{"compound": "Co1 Si2 Ti1 Y2", "space_group": "P4̄m2, tetragonal", "method": "vdW-DF-cx", "density of states within about 0.2 eV of the Fermi energy [states/eV per atom]": 1.001, "spin polarisation in the vicinity of the Fermi level [%]": 9.13, "largest local spin magnetic moment μ_spin [μ_B]": 0.296}
{"compound": "Pd1 Sn1 Zr1", "space_group": "Pnma, orthorhombic", "method": "DFT-r2SCAN", "remark": "doubtful: it relaxed to a cell whose proportions differ from the given one's by over 8%", "density of states within about 0.4 eV of the Fermi energy [states/eV per atom]": 0.372}